Simulation summary

Compound, Symmetry, System, Theory, Remark, Result, measured
orthorhombic BiMg2O6As, #63, -, DFT-r2SCAN, -, calculated Kane parameter E_p for the transition across the lowest direct bandgap 0.17 eV, -
HfTa5Nb6, Immm, -, DFT-r2SCAN, -, cell volume per atom 18.3 A^3/atom, -
tetragonal BeCd3Te4, #121, -, DFT-HSE06, -, heat of formation -0.55 eV per atom, -
NbSb2AsO8, Pc, no spin, r2SCAN+rVV10, -, cell volume per atom 12.3 A^3/atom, -
monoclinic GaZnBaF7, #14, (10-2) facet, DFT-r2SCAN, -, surface energy σ 0.41 J/m^2, -
GdCo3ZnB, P6/mmm, -, DFT-r2SCAN, -, "maximum local moment m_max 7.24 Bohr magnetons; μ_0M_s 0.73 T; magnitude of the spin polarisation P at the Fermi energy 40 %; lowest energy among non-FM spin configurations, referenced to FM -55 meV per magnetic atom", -
orthorhombic HgYCsSe3, #63, -, HSEsol, -, calculated VBM–CBM gap 2.31 eV, "optical gap 2.54 eV (orthorhombic, single crystal, (001) face)"
triclinic AuMgF5, #2, -, DFT-HSE06, -, calculated VBM–CBM gap 4.45 eV, -
monoclinic BiSnK2, #11, -, DFT-r2SCAN, -, heat of formation -0.46 eV per atom, -
tetragonal PdPr2BaO5, #127, -, DFT-HSE06, 4f levels left out, calculated VBM–CBM gap 4.12 eV, -
Nb2MnFe3, P63/mmc, (11-21) surface, DFT-r2SCAN, -, surface energy σ 2.69 J/m^2, -
monoclinic IrGaCa2O6, #14, -, "r2SCAN with the gap of HSE06, with independent particles", -, k_film(365 nm) 0.63; refractive index n of the film at 365 nm 2.72, -